First-principles data

r2SCAN predicts that Nb4FeP in P4/mcc, #124 has a net magnetic moment of 0.21 μB/atom.
r²SCAN+U gives NiNb2O6 in P4_2/mnm, #136 a net magnetic moment of 0.00 μB/atom.